First-principles data

With r2SCAN+rVV10 with HSE06 band edges, we obtain for the copper (111)/rutile-structured germanium dioxide (110) interface an electron barrier height of 0.48 eV.
Calculations on Ti2AlC (0001) (P63/mmc) grown on Ba2HfS4 (001) (I4/mmm) with r2SCAN+rVV10 (remark: this method failed a lab check: work of separation) yield a W_sep of 1.77 J m-2.